Computed values

Formula; Symmetry; Functional; E_f [eV atom⁻¹]; experiment
LuScMn2Si2; P21/c; DFT (r2SCAN); -0.66; -
HfTi₂N₄; P2/c; DFT (r2SCAN); -1.71; -
δ-TaN; Fm-3m; DFT (r2SCAN); -0.96; TaN (hexagonal): formation enthalpy = -251 kJ/mol (298 K)
Mg2NbN3; C2/m; DFT (r2SCAN); -1.22; -
MgHf₃Mo; P4/nmm; DFT (r2SCAN); 0.01; -
BiPtTiO₆; C2; HSE06+D3; -1.52; -
Cs2CaMgMn2Bi4; P42/mcm; DFT (r2SCAN); -0.41; -
Rh₂RuTe₆; Cm; r²SCAN+rVV10; -0.40; -
CoNiPd₄Si₃; Amm2; DFT-PBEsol; -0.61; -
Rb2KZrSeClF4; I4mm; DFT (r2SCAN); -2.96; -
LaMg₂GaO₅; P1; DFT (r2SCAN); -2.90; -
AgNiPS₄; P1̄; r²SCAN+rVV10; -0.31; -
AlGeTaO₆; P3̄1c; r²SCAN+U; -2.81; -
V₂MoS₆; P3m1; r²SCAN+rVV10; -1.02; -
CsBiMoSe₅; P2₁; DFT (r2SCAN); -0.69; -
ZnMo2O7; R-3; DFT (r2SCAN); -1.99; -